DFT results

When PtCu2 (P-3m1) (+0.5% biaxial strain in the (0001) plane) is calculated with DFT (PBE), the lattice strain Δd/d_0 of the (0001) planes is -0.399 %. We ran DFT (PBE) on hexagonal ScAuGa (P6₃mc, hexagonal) (ε_biax = -1.6% in the (0001) plane) and found that its lattice strain Δd/d_0 of the (0001) planes is 1.930 %. We ran DFT (PBE) on hexagonal Ta₂Nb₂CN₃ (P6̄m2, hexagonal) (ε_biax = +0.8% in the (0001) plane) and found that its lattice strain Δd/d_0 of the (0001) planes is -0.749 %. When rhombohedral ordered Sn₀.₅Ge₀.₅ (R3̄m, rhombohedral) (ε_biax = +1.5% in the (0001) plane) is calculated with DFT (PBEsol), the lattice strain Δd/d_0 of the (0001) planes is -0.808 %. When Mn2HfTiO6 (R3) (+1% biaxial strain in the (0001) plane) is calculated with DFT-LDA, the lattice strain Δd/d_0 of the (0001) planes is -1.029 %. When trigonal ordered In₀.₂₅Ga₀.₇₅Te₀.₅Se₀.₅ (P3m1, trigonal) (ε_biax = -1% in the (0001) plane) is calculated with PBE+D3(BJ), the lattice strain Δd/d_0 of the (0001) planes is 0.683 %. When rhombohedral Sb (R3̄m, rhombohedral) (ε_biax = -1% in the (0001) plane) is calculated with DFT (PBE), the lattice strain Δd/d_0 of the (0001) planes is 1.279 %. When TiMoSe2Te2 (P-6m2) (-0.8% biaxial strain in the (0001) plane) is calculated with PBE+D3(BJ), the lattice strain Δd/d_0 of the (0001) planes is 0.442 %.